Hf3TiBi2P2 in P3m1, trigonal was studied in r2SCAN+SOC, where its formation enthalpy equals -0.89 eV per atom.
ZrAu2Al2 in P4/nmm was studied in PET-OMat-S (machine-learned potential), where its formation enthalpy equals -0.51 eV per atom.
Cs4Li4SeS3 in Cm was studied in PET-MAD-S 1.6 (machine-learned potential), where its formation enthalpy equals -1.23 eV per atom.
Within r2SCAN+rVV10, calcium selenate (CaSeO4) in Cmce, orthorhombic is found to have a formation enthalpy of -1.87 eV per atom. As measured, CaSeO4 (phase not stated) has a formation enthalpy of -265.25 kcal/mol (298 K).